Simulation summary

Within PBEsol, monoclinic Cu4PtRh3 in P2/m (4 GPa) is found to have a density of states within about 0.2 eV of the Fermi level of 0.868 states/eV per atom.

Within r2SCAN, rhombohedral Pb2Si3C2Ge3 in R3m (in the Hf2Si3C2Ge3 lattice) is found to have a density of states within about 0.2 eV of the Fermi level of 0.209 states/eV per atom.

Within r2SCAN, monoclinic ordered Sn0.5Ge0.5 in C2/m ((010)-plane biaxial strain: -2.4%) is found to have a density of states within about 0.2 eV of the Fermi level of 0.375 states/eV per atom.

CeIrAl4Ga2 in P4/mmm was studied in r2SCAN-L, where its density of states within about 0.2 eV of the Fermi level equals 0.894 states/eV per atom.

monoclinic CoPtZr2 in P21/m was studied in r2SCAN (remark: doubtful), where its density of states within about 0.2 eV of the Fermi level equals 0.755 states/eV per atom.

cubic SnPt2Mn in Fm-3m was studied in AM05, where its density of states within about 0.2 eV of the Fermi level equals 0.501 states/eV per atom, its mean Fermi velocity equals 6.622 10⁵ m/s, its spin polarisation near the Fermi level equals -20.07 % and its largest spin moment on one atom equals 3.981 μB.

rhombohedral SnKS2 in R-3m was studied in r2SCAN, where its density of states within about 0.2 eV of the Fermi level equals 0.821 states/eV per atom, its mean Fermi velocity equals 2.257 10⁵ m/s, its shear modulus (Hill average) equals 16.05 GPa, its Young's modulus (Hill average) equals 42.49 GPa, its elastic constant C11 equals 56.61 GPa and its elastic constant C12 equals 28.60 GPa.

Within HSE06, hexagonal NiHf6As2 in P-62m is found to have a density of states within about 0.2 eV of the Fermi level of 0.433 states/eV per atom.

Within LAK, orthorhombic Al3TaTi2 in Cmmm is found to have a density of states within about 0.2 eV of the Fermi level of 0.570 states/eV per atom.

Within r2SCAN, orthorhombic Ni3PtCo2Fe4 in Amm2 is found to have a density of states within about 0.2 eV of the Fermi level of 0.662 states/eV per atom, a spin polarisation near the Fermi level of -60.72 % and a largest spin moment on one atom of 3.068 μB.

Within HSE06, hexagonal W4GeC2As in P-6m2 is found to have a density of states within about 0.2 eV of the Fermi level of 0.397 states/eV per atom.

Within GFN1-xTB (tight binding), rhombohedral ordered Si2.5Ge1.5C in R3m (shear strain of +6.75% between the [11-20] and [1-100] directions) is found to have a density of states within about 0.2 eV of the Fermi level of 0.116 states/eV per atom.

tetragonal Pt3ZrSr2Sb4 in P-4m2 was studied in HISS, where its density of states within about 0.2 eV of the Fermi level equals 0.342 states/eV per atom.

Within r2SCAN, hexagonal tungsten monocarbide in P-6m2 is found to have a density of states within about 0.2 eV of the Fermi level of 0.131 states/eV per atom.

trigonal In3Pt4Y2 in P-3m1 was studied in r2SCAN+rVV10, where its density of states within about 0.2 eV of the Fermi level equals 0.443 states/eV per atom.

monoclinic NiIr2 in C2/m was studied in PBEsol, where its density of states within about 0.2 eV of the Fermi level equals 1.595 states/eV per atom and its largest spin moment on one atom equals 0.016 μB.

Within vdW-DF2, tetragonal Zn2Ru4HfGe in P4/mmm is found to have a density of states within about 0.2 eV of the Fermi level of 1.074 states/eV per atom.

IrAgCu2Al4 in P3m1 (-0.8% uniaxial strain along [0001]) was studied in r2SCAN, where its density of states within about 0.2 eV of the Fermi level equals 0.222 states/eV per atom, its energy relative to the unstrained cell equals 0.869 meV/atom and its uniaxial stress, positive in tension equals -2.056 GPa.

Within TPSS, trigonal Ta3Hf2N4 in P-3m1 is found to have a density of states within about 0.2 eV of the Fermi level of 0.308 states/eV per atom.

orthorhombic Ga2Pd2PtLa in Cmmm ((010)-plane biaxial strain: -3.6%) was studied in mBEEF, where its density of states within about 0.2 eV of the Fermi level equals 0.497 states/eV per atom.

cubic AlLaSe3 in Pm-3m was studied in r2SCAN, where its density of states within about 0.2 eV of the Fermi level equals 0.151 states/eV per atom.

trigonal ordered SnS1.5Te0.5 in P3m1 was studied in vdW-DF3-opt2, where its density of states within about 0.2 eV of the Fermi level equals 0.313 states/eV per atom.

Within r2SCAN, Ba2CoOsO6 in Fm-3m (remark: not the ground state) is found to have a density of states within about 0.2 eV of the Fermi level of 0.557 states/eV per atom, a spin polarisation near the Fermi level of 60.08 % and a largest spin moment on one atom of 2.655 μB.

Within r2SCAN, orthorhombic Ga3Se2S in Immm is found to have a density of states within about 0.2 eV of the Fermi level of 0.378 states/eV per atom.

Within BEEF-vdW, tetragonal ZnMn3La2Si4 in P-4m2 is found to have a density of states within about 0.2 eV of the Fermi level of 0.672 states/eV per atom, a spin polarisation near the Fermi level of -30.73 % and a largest spin moment on one atom of 2.993 μB.

W in Pm-3n (-1% uniaxial strain along [111]) was studied in PBEsol (remark: doubtful: the average over energy may be far from the value at the Fermi level itself, and can even change the other way), where its density of states within about 0.2 eV of the Fermi level equals 0.364 states/eV per atom.

Within WC, orthorhombic PtNiRuV in Pmmm is found to have a density of states within about 0.2 eV of the Fermi level of 0.964 states/eV per atom and a mean Fermi velocity of 2.715 10⁵ m/s.

Within rev-vdW-DF2, WSbBi in I4/mmm (-0.8% uniaxial strain along [001]) is found to have a density of states within about 0.2 eV of the Fermi level of 0.504 states/eV per atom, an energy relative to the unstrained cell of 0.370 meV/atom and a uniaxial stress, positive in tension of -0.337 GPa.

tetragonal FeTi2 in I4/mmm (ε_biax = +1.5% in the (110) plane, all other strains zero) was studied in r2SCAN, where its density of states within about 0.2 eV of the Fermi level equals 1.124 states/eV per atom, its mean Fermi velocity equals 2.516 10⁵ m/s, its energy relative to the unstrained cell equals 5.600 meV/atom and its mean in-plane stress, positive in tension equals 4.942 GPa.

rhombohedral tungsten diboride in R-3m was studied in HSE03, where its density of states within about 0.2 eV of the Fermi level equals 0.120 states/eV per atom, its shear modulus (Hill average) equals 263.0 GPa, its Young's modulus (Hill average) equals 623.9 GPa, its elastic constant C11 equals 588.8 GPa, its elastic constant C12 equals 192.9 GPa and its elastic constant C13 equals 120.3 GPa.

monoclinic SnBa2Te5 in Cm was studied in r2SCAN, where its density of states within about 0.2 eV of the Fermi level equals 0.066 states/eV per atom.

Within r2SCAN+D4, Te3As4 in R-3m (+1.2% biaxial strain in the (0001) plane) (remark: doubtful: the average over energy may be far from the value at the Fermi level itself, and can even change the other way) is found to have a density of states within about 0.2 eV of the Fermi level of 0.083 states/eV per atom.